compound; space group; functional; result
GeNi4Sb3Sr2; P-4m2, No. 115; r2SCAN; "number of electrons in occupied 3d states per Ni atom 9.0; occupied Ni 3d band centre relative to E_F -1.80 eV; number of electrons in occupied 4s states per Ge atom 1.6; occupied Ge 4s band centre relative to E_F -8.44 eV; number of electrons in occupied 4p states per Ge atom 3.1; occupied Ge 4p band centre relative to E_F -3.10 eV"
AuGaIrLa2; P2_1/m, No. 11; r2SCAN; "number of electrons in occupied 5d states per La atom 2.1; occupied La 5d band centre relative to E_F -2.49 eV; number of electrons in occupied 4f states per La atom 0.2; occupied La 4f band centre relative to E_F -2.02 eV; number of electrons in occupied 5d states per Ir atom 8.0; occupied Ir 5d band centre relative to E_F -2.67 eV"
BaF5In; Pmc2_1, No. 26; r2SCAN; "number of electrons in occupied 5p states per Ba atom 5.9; occupied Ba 5p band center relative to the valence band maximum -8.70 eV; number of electrons in occupied 5s states per In atom 0.4; occupied In 5s band center relative to the valence band maximum -4.53 eV; number of electrons in occupied 5p states per In atom 0.5; occupied In 5p band center relative to the valence band maximum -2.98 eV"
AuH6Rb3; I4/mmm, No. 139; r2SCAN; "number of electrons in occupied 4p states per Rb atom 6.0; occupied Rb 4p band center relative to the valence band maximum -10.97 eV; number of electrons in occupied 5d states per Au atom 9.4; occupied Au 5d band center relative to the valence band maximum -4.73 eV; number of electrons in occupied 1s states per H atom 1.4; occupied H 1s band center relative to the valence band maximum -2.58 eV"